formula & space group & theory & remark & heat of formation [eV atom⁻¹] & measured \\
\hline
Ba$_2$Cu$_3$VS$_6$ & C2/c, No. 15 & rSCAN & doubtful: it includes the strain energy of another functional's geometry & -1.27 & - \\
Na$_3$BrI$_2$ & I4/mmm, No. 139 & BLYP & doubtful: it includes the strain energy of another functional's geometry & -1.48 & - \\
Zr$_3$S$_5$Te & R3, No. 146 & rev-vdW-DF2 & - & -1.56 & - \\
InTaO$_3$ & C2/m, No. 12 & DFT (r2SCAN) & - & -2.41 & - \\
SrAu$_2$AgGe & Imm2, No. 44 & hybrid DFT (HSE06) & doubtful: it includes the strain energy of another functional's geometry & -0.40 & - \\
Cd$_5$Sn$_3$S$_8$ & Pmm2, No. 25 & DFT (PBEsol) & - & -0.51 & - \\
antiperovskite Sr$_3$SnO & Pm$\bar{3}$m, No. 221 & DFT-LDA & doubtful: it includes the strain energy of another functional's geometry & -1.71 & - \\
HfPdIn & P$\bar{6}$2m, No. 189 & DFT-LDA & doubtful: it includes the strain energy of another functional's geometry & -0.57 & - \\
V$_{15}$Co & Cmmm, No. 65 & hybrid DFT (HSE06) & doubtful: it relaxed to a cell whose proportions differ from the given one's by over 8% & -0.03 & - \\
BaSr$_2$Cd$_6$N$_6$ & P$\bar{3}$1m, No. 162 & PET-MAD-S 1.6 (machine-learned potential) & - & -0.13 & - \\
UOs$_2$ & P6$_3$/mmc, No. 194 & r2SCAN+rVV10 & - & -0.07 & - \\
RuIr & I4$_1$/amd, No. 141 & PET-MAD-S 1.6 (machine-learned potential) & - & -0.01 & - \\
Ti$_3$MoRu$_2$ & P4/mmm, No. 123 & r2SCAN+SOC & - & -0.58 & - \\
Cd2Mg3ZnS6 & Pm & vdW-DF3-opt1 & doubtful: it includes the strain energy of another functional's geometry & -1.16 & - \\
Ca$_4$H$_3$F$_5$ & Pm, No. 6 & DFT (r2SCAN) & - & -2.87 & - \\
KF & Pm-3m & LAK & doubtful: it includes the strain energy of another functional's geometry & -2.97 & KF (Fm-3m): formation enthalpy = -134.51 kcal/mol (291 K) \\